Computed values

Q: What does DFT (r2SCAN) give for lead zirconate [R3c, rhombohedral]?
A: The G-modulus is 55 GPa and the E-modulus is 135 GPa.

Task: estimate the DFT (r2SCAN) result for Sr₂Ge₂SeS₃ [Cc, monoclinic].
Answer: net magnetic moment μ 0.00 μB per atom

Task: estimate the r2SCAN+rVV10, from the Fermi surface result for Hf₃Ni₂Ge₃ [Cmcm, orthorhombic].
Answer: average Drude plasma frequency 3.20 eV

Task: estimate the time-dependent r2SCAN result for Li2MgSiS4 [Pna21].
Answer: main peak position of the TDDFT energy-loss function 18.0 eV

Q: What does DFT (r2SCAN) give for K₂TlAgF₄ [P4/mmm, tetragonal]?
A: The ΔHf is -2.18 eV per atom.

Task: estimate the hybrid DFT (HSE06) result for In₂TeSe₂ [R3m, rhombohedral].
Answer: calculated Eg (direct) 1.63 eV

Q: What does an independent-particle absorption spectrum (r2SCAN+rVV10, shifted to HSE06's gap) give for rhombohedral K₂Sn₂O₃ (gap: HSE06, wavelength: 589, thickness: 500)?
A: The calculated absorption onset offset E_onset − Eg is 0.02 eV, the polarization-dependent absorption edge shift is 0.91 eV, the absorption coefficient at 589 nm is 5.49 per μm, the theoretical maximum solar cell efficiency for a film 500 nm thick is 28.9 %, the 589 nm refractive index is 2.37 and the 589 nm birefringence is 0.320.

Q: What does r2SCAN+rVV10 give for LiGe₂SbTe₄ [Cmmm, orthorhombic]?
A: The net magnetic moment μ is 0.00 μB per atom.